First-principles data

tetragonal ordered SrS₀.₂Se₀.₈ (I4/mmm, #139), V_Sr⁰ (next to 4 S and 2 Se), calculated in a cell of 30 atoms by HSE06 (remark: doubtful: the moment doesn't fit the electron count, so bands are partly filled on this k-mesh) -> calculated widest gap in the density of states around E_F 2.182 eV, calculated gap between the highest occupied and lowest unoccupied levels 0.000 eV, total spin magnetic moment of the cell 1.168 μB, max. atomic spin moment m_s 0.513 μB
Ga5AlSb6 (Pmm2), neutral O interstitial, 24-atom cell by HSE06 -> calculated widest gap in the density of states around E_F 0.882 eV, calculated gap between the highest occupied and lowest unoccupied levels 0.882 eV
Zr2Sn (Pnma), (001) surface, 13.7 Å film by LDA -> work function φ 3.14 eV
tetragonal Br4 Cl2 Mn1 Tl2 (I4/mmm, #139), V_Br⁰, calculated in a cell of 36 atoms by PBEsol -> calculated gap between the highest occupied and lowest unoccupied levels 0.120 eV
rhombohedral In2 S2 Se1 (R3̄m, #166), 2D slab, 1-layer by r2SCAN+D3(BJ) -> cleaving energy 0.30 J/m^2
rhombohedral As1 Ca2 I1 (R3̄m, #166), (112̄0) surface plane, 10.8 Å thin film by CHGNet 0.3.0+D3(BJ) (machine-learned potential) -> surface formation energy 0.75 J/m^2
tetragonal intermetallic AgCu₅Zn₄ (P4/mmm, #123), (110) surface plane, 6.2 Å thin film by PBEsol (remark: doubtful: the cells may differ in a second way, such as a distortion that only some of them made, so their differences needn't come from the stated change) -> density of states within about 0.2 eV of the Fermi energy 0.316 states/eV per atom
orthorhombic tantalum platinum selenide TaPtSe₅ (Cmcm, #63), 2D slab, 2-layer by N12-SX -> density of states within about 0.2 eV of the Fermi energy 0.148 states/eV per atom
orthorhombic calcium cadmium antimonide Ca₂CdSb₂ (Pnma, #62), (010) surface plane, 9.2 Å thin film by HSE06 (remark: doubtful: it includes the strain energy of another functional's geometry) -> surface formation energy 0.81 J/m^2
tetragonal intermetallic NiCu₄Al₅ (P4/mmm, #123), (101) surface plane, 11.6 Å thin film by LDA -> density of states within about 0.2 eV of the Fermi energy 0.306 states/eV per atom
monoclinic CoC₁₄N₂H₁₈O₅ (Pm, #6) by r2SCAN -> max. atomic spin moment m_s 2.593 μB
PtAg3 (C2/m) by EAM (force field) -> lowest zone-center optical phonon frequency (negative if imaginary) 71.43 cm-1
tetragonal intermetallic Mg₂ZnGa₉ (P4/mmm, #123) by MS-B86bl -> density of states within about 0.4 eV of the Fermi energy 0.351 states/eV per atom
D019 WIr₃, Au_Ir, 1 in every 18 substituted by MS1 -> density of states within about 0.4 eV of the Fermi energy 0.582 states/eV per atom
monoclinic Al6 As1 Ga2 N4 Sb3 (Cm, #8) by PBEsol -> calculated density 4.573 g/cm³, mean nearest-neighbor separation 2.136 Å, a-axis length 12.88 Å, cell length b 8.199 Å, unit-cell edge length c 6.251 Å, lattice parameter β (conventional cell) 118.6 °
hexagonal zirconium palladium silicide ZrPd₆Si₄ (P6̄m2, #187), Zn_Pd (4-fold site), 1 in every 18 substituted by PBEsol -> density of states within about 0.4 eV of the Fermi energy 0.376 states/eV per atom
tetragonal niobium palladium silicide Nb₂PdSi₂ (P4/mbm, #127), (100) surface plane, 12.8 Å thin film by HSE06 -> density of states within about 0.2 eV of the Fermi energy 0.436 states/eV per atom
triclinic ordered AgBTe₀.₂₅S₀.₂₅Se₁.₅ (P1, #1) by TPSS (remark: doubtful) -> harmonic average of the effective mass of holes over crystal directions 0.363 m_0
monoclinic intermetallic Pt₂AlIn₂ (Cm, #8) by PET-OMat-S (machine-learned potential) -> enthalpy of mixing ΔH_mix from the P3̄m1 end members Pt₂In₃ and Pt₂Al₃ 84.57 meV per atom
monoclinic ordered GaAs₀.₅Sb₀.₅ (P2₁, #4), (100) surface plane, 3.8 Å thin film by r2SCAN -> CBM depth below vacuum 3.87 eV
tetragonal Ca4 S1 Sb2 (I4̄2d, #122) by HSE06 -> calculated widest gap in the density of states around E_F 1.762 eV, calculated gap between the highest occupied and lowest unoccupied levels 1.762 eV
MgIrZn2 (I-4m2) by r2SCAN -> a-axis length 3.768 Å, unit-cell edge length c 8.133 Å, calculated density 9.988 g/cm³, mean nearest-neighbor separation 2.664 Å, separation of the closest pair of atoms 2.664 Å
Zr3AgZn2 (P4/mmm), neutral Ag-on-Zr antisite (13-fold site), 24-atom cell, from the pure elements by r2SCAN+SOC (remark: doubtful: it includes the strain energy of another functional's geometry) -> defect formation energy 0.62 eV
trigonal cobalt platinum nickel silicide Co₃Pt₂NiSi₃ (P3m1, #156) by SevenNet-0 (machine-learned potential) -> compression modulus 184 GPa